First-principles data

HSE06+D3 predicts that Cs8TaNbAs2S6 (R3) has a formation energy of -1.2 eV per atom. r2SCAN+U+rVV10 gives CuV₂F₁₂ (P1̄) a formation energy of -2.6 eV per atom.